With MACE-MPA-0 (machine-learned potential), we obtain for Ba4GaGe7 (space group P-6m2) (remark: doubtful: the cell and its end members may not have kept one structure) an energy of mixing ΔE_mix (reference states: BaGa2 and BaGe2, both in space group P6/mmm) of -8.197 meV per atom.